[DD-PBE0 on HSE06 geometries] alpha-alumina (R-3c), Os at the Al position, charge +3, spin 1, about C1 symmetry, nucleus: Os with 6 O at 1.83 to 1.96 Å, part of the defect and with the most spin (remark: transition-metal guests' couplings missed their lab check; the orbital term is left out, and may be large; the isotropic part lacks core polarization): Os-189 anisotropic HFCC b (A∥ = a + 2b) = 37.2 MHz